First-principles data

According to HSE06, Sn$_{6}$HfBa$_{7}$O$_{21}$ [R-3] has a ΔH$_{f}$ of -2.43 eV per atom.

According to r2SCAN, PtBa$_{2}$Te [Fm-3m] has an optical permittivity ε$_{opt}$ of 11.34.

According to r2SCAN, TiMoN2 [P63/mmc] has a ΔH$_{f}$ of -1.12 eV per atom.

According to r²SCAN+rVV10, Tl2FeGaS4 [C2] has an electron density-of-states effective mass of 5.07 mₑ, a lightest principal electron mass of 4.14 mₑ, an electron effective mass in the heaviest direction of 8.48 mₑ, a vertical energy gap from the conduction band edge to the next band up of 0.11 eV, a hole DOS mass of 1.92 mₑ and an effective hole mass m$_{h}$* along the direction of smallest mass of 0.93 mₑ.

According to Boltzmann equation in PET-MAD, on a structure that the potential relaxed and DFT didn't, PbWO4 [I41/a] (temperature: 300) has a Tr(κ$_{L}$)/3 at 300 K (BTE, ML interatomic potential) of 1.38 W/m-K, a lattice thermal conductivity (LTC) along the highest-LTC direction, MLFF-based BTE, 300 K of 1.42 W/m-K, a smallest principal value of the MLIP-based BTE lattice thermal conductivity tensor at 300 K of 1.28 W/m-K, a ratio of κ$_{L}$ along the most conductive direction to that along the least conductive at 300 K (Boltzmann transport, ML interatomic potential) of 1.12, an average isotopically pure lattice thermal conductivity at 300 K (BTE, machine-learning potential) of 1.38 W/m-K and a phonon ⟨Γ/ω⟩ at 300 K (MLIP, BTE) of 5.2 %.

At the r2SCAN level, ZnSrNa$_{2}$Sb$_{2}$ [P2$_{1}$/m] shows a total magnetic moment per atom of 0.00 μ_B/atom.

According to r²SCAN+rVV10, Ba2BeCl6 [Fm-3m] has a ΔH$_{f}$ of -2.49 eV per atom.

At the HSE06 level, CsAl2OF5 [I-4m2] shows a ΔH$_{f}$ of -3.41 eV per atom.

According to r²SCAN with spin-orbit coupling, tellurium(I) iodide (TeI) [R-3m] has a signed inversion gap at the r2SCAN level (positive if normal, negative if inverted) of -0.46 eV.

At the r2SCAN level, TlBrO$_{3}$ [R3m] shows a total magnetic moment per atom of 0.00 μ_B/atom.

According to r2SCAN, ReBiCs$_{2}$O$_{6}$ [R3m] has an average volume per atom of 22.1 Å3/atom.

At the HSE06 level, PtS$_{2}$Cl$_{6}$ [P-1] shows a calculated direct band gap of 3.07 eV.

At the r2SCAN level, Be$_{2}$RhNi [Fm-3m] shows a ΔH$_{f}$ of -0.60 eV per atom.

According to r²SCAN+D3, Lu$_{2}$H$_{2}$SeI$_{2}$ [Imm2] has a total magnetic moment per atom of 0.00 μ_B/atom.

According to HSE06, caesium tetrafluoroargentate(III) (CsAgF$_{4}$) [I-4m2] has a calculated band gap E$_{g}$ of 4.26 eV.

At the r²SCAN, for the best-conducting or the mean polarisation level, Ni$_{2}$ThSi$_{2}$ [I4/mmm] (remark: above a zero of ε1 at 1.31 eV that is too damped to count) shows a lowest plasmon excitation energy (polarization-averaged or polarized along the best-conducting direction) of 16.62 eV.

At the r2SCAN level, VBO4 [I-4] shows an average volume per atom of 14.0 Å3/atom.

According to PBEsol, Rh$_{3}$Li [Imm2] has an ω$_{log}$ of 19.5 meV, a London penetration depth λ$_{L}$ in the clean limit of 36 nm, a clean-limit coherence length of 1527 nm, a λ$_{ep}$⟨(ħω)²⟩ of 179 meV² and a μ₀H_c(0 K) of 5 mT.

According to r2SCAN, SrLiN [P4$_{2}$/mmc] (remark: without LO-TO splitting) has a top zone-centre optical mode of 593 cm-1.

At the r2SCAN level, NaSbSe$_{2}$ [Pm] shows a calculated band gap E$_{g}$ of 0.32 eV. When NaSbSe2 (Fm-3m) is measured, the band gap is 1.3 eV (298 K, approximate).

According to r2SCAN, Li5Nb5W3O24 [R3] has a static k value of 38.7.

According to r2SCAN, AuMoZr$_{2}$ [P4/mmm] has a total magnetic moment per atom of 0.00 μ_B/atom.

At the r2SCAN level, Ni$_{2}$La$_{3}$Ge$_{2}$As [R-3m] shows a theoretical density of 6.72 g cm⁻³, a cohesion energy of 4.96 eV per atom and an electronic density of states at the Fermi level N(E$_{F}$) of 0.784 per eV per atom.

At the r²SCAN+rVV10 level, Cu2HgF8 [I422] shows a total magnetic moment per atom of 0.00 μ_B/atom.